{"formula": "TiSn3O8", "sg": "R-3", "xc": "r²SCAN", "remark": "doubtful: it includes the strain energy of another functional's geometry", "energy of mixing from SnO2 and TiO2 in the Pa-3 structure [meV/atom]": 5.380}